Simulation summary

## m-hafnium dioxide, Ru<sub>i</sub>, net spin 1 μB at charge +1 and 0 μB at charge 0
HISS + one-dimensional multiphonon theory with HSE06 coupling results
remark: other routes probably dominate; such values missed their lab check badly, and real capture can be far faster
direct multiphonon-emission cross section for conduction-band electron capture at 300 K, q = +1: 7.9e-17 cm²